compound, symmetry, method, result
Co1 Mn3 Ta2, R-3m, DFT (r2SCAN), absolute value of the spin moment μS at the Ta site (SOC included) 0.48 μB; absolute value of the spin moment μS at the Mn site (SOC included) 2.50 μB; absolute value of the spin moment μS at the Co site (SOC included) 1.42 μB; spin contribution to the total magnetic moment with SOC 7.55 μB per formula unit
Cl6 Ir1 Rb1 Tl1, P312, r2SCAN+rVV10, absolute value of the spin moment μS at the Tl site (SOC included) 0.12 μB; absolute value of the spin moment μS at the Ir site (SOC included) 0.17 μB
Mn1 Sb2 Te4, C2/m, r2SCAN+rVV10, absolute value of the spin moment μS at the Mn site (SOC included) 4.37 μB
La2TiPt4Ga3, P-4m2, DFT (r2SCAN), absolute value of the spin moment μS at the Ti site (SOC included) 0.61 μB; spin contribution to the total magnetic moment with SOC 0.00 μB per formula unit
LiGdAuAl, F-43m, DFT (r2SCAN), absolute value of the spin moment μS at the Gd site (SOC included) 7.08 μB
CePu2H8, Immm, DFT (r2SCAN), absolute value of the spin moment μS at the Ce site (SOC included) 0.92 μB; absolute value of the spin moment μS at the Pu site (SOC included) 4.24 μB
CaCm₂Te₄, P2/m, r2SCAN+rVV10, magnitude of the Cm spin magnetic moment with spin-orbit coupling 6.67 μB
Cr1 Np1 O6 Ra2, Fm-3m, r2SCAN+U, absolute value of the spin moment μS at the Cr site (SOC included) 2.49 μB; absolute value of the spin moment μS at the Np site (SOC included) 1.67 μB; spin contribution to the total magnetic moment with SOC 1.12 μB per formula unit
Bi1 Ir2 O6, P-31m, DFT (r2SCAN), absolute value of the spin moment μS at the Ir site (SOC included) 0.42 μB
Pu1 Rb2 S6 Y2, C2/m, r2SCAN+rVV10, absolute value of the spin moment μS at the Pu site (SOC included) 3.77 μB
Al1 Pd6 W1, P4/mmm, DFT (r2SCAN), absolute value of the spin moment μS at the W site (SOC included) 0.00 μB; spin contribution to the total magnetic moment with SOC 0.00 μB per formula unit
Co4 Pt5, I4/mmm, DFT (r2SCAN), absolute value of the spin moment μS at the Co site (SOC included) 2.18 μB; absolute value of the spin moment μS at the Pt site (SOC included) 0.38 μB; spin contribution to the total magnetic moment with SOC 10.05 μB per formula unit
Ge2 Pu1, I4₁/amd, DFT (r2SCAN), absolute value of the spin moment μS at the Pu site (SOC included) 4.86 μB
Al10 Fe2 Yb1, Cmcm, DFT (r2SCAN), absolute value of the spin moment μS at the Fe site (SOC included) 1.00 μB
Cl5 Mn1 Ra1, Cc, r2SCAN+U+rVV10, absolute value of the spin moment μS at the Mn site (SOC included) 3.71 μB
Ir1 Ni1 Sc1 Zr1, F-43m, DFT (r2SCAN), absolute value of the spin moment μS at the Ni site (SOC included) 0.47 μB
YTaGe, I4/mmm, DFT (r2SCAN), absolute value of the spin moment μS at the Y site (SOC included) 0.18 μB
Cu1 Fe1 Se2 Tl1, I-4m2, DFT (r2SCAN), absolute value of the spin moment μS at the Fe site (SOC included) 3.16 μB
HfMn4P2, P42/mnm, DFT (r2SCAN), absolute value of the spin moment μS at the Mn site (SOC included) 2.28 μB
K1 Np1 O8 S2, P-1, r2SCAN+U, absolute value of the spin moment μS at the Np site (SOC included) 3.44 μB; spin contribution to the total magnetic moment with SOC 3.89 μB per formula unit
Ce1 Pa2 Rb3 Te6, C2/m, r2SCAN+rVV10, absolute value of the spin moment μS at the Ce site (SOC included) 1.21 μB; absolute value of the spin moment μS at the Pa site (SOC included) 1.34 μB; spin contribution to the total magnetic moment with SOC 4.74 μB per formula unit
Br2 Cl4 Np1 Rb2, I4/mmm, r2SCAN+U, absolute value of the spin moment μS at the Np site (SOC included) 2.74 μB
Cs3 F9 Ni2 Tl1, P-3m1, r2SCAN+U, absolute value of the spin moment μS at the Tl site (SOC included) 0.21 μB; absolute value of the spin moment μS at the Ni site (SOC included) 1.71 μB
Gd2 Hf1 N3, P-3m1, DFT (r2SCAN), absolute value of the spin moment μS at the Gd site (SOC included) 6.87 μB
Bi1 Cd1 O6 Pu1, P-31c, r2SCAN+U, absolute value of the spin moment μS at the Pu site (SOC included) 1.17 μB
Cs2YPuS4, P2/m, r2SCAN+rVV10, absolute value of the spin moment μS at the Pu site (SOC included) 4.54 μB; spin contribution to the total magnetic moment with SOC 4.84 μB per formula unit
Am2AtBr3, P63mc, r2SCAN+rVV10, absolute value of the spin moment μS at the Am site (SOC included) 6.45 μB; spin contribution to the total magnetic moment with SOC 13.74 μB per formula unit
VW2MoCr, P21/m, DFT (r2SCAN), absolute value of the spin moment μS at the V site (SOC included) 0.30 μB; absolute value of the spin moment μS at the Cr site (SOC included) 0.52 μB
Mn3 S2 Sn2, R-3m, DFT (r2SCAN), absolute value of the spin moment μS at the Mn site (SOC included) 3.41 μB; absolute value of the spin moment μS at the Sn site (SOC included) 0.19 μB; spin contribution to the total magnetic moment with SOC 10.11 μB per formula unit
Gd1 La2 O7 Sb1, Imma, DFT (r2SCAN), absolute value of the spin moment μS at the Gd site (SOC included) 6.81 μB
Ca1 Li2 Pa1 Se4, I-4m2, DFT (r2SCAN), absolute value of the spin moment μS at the Pa site (SOC included) 0.90 μB
Br6 Rb1 Tc1 Tl1, C2/c, r2SCAN+rVV10, absolute value of the spin moment μS at the Tc site (SOC included) 2.14 μB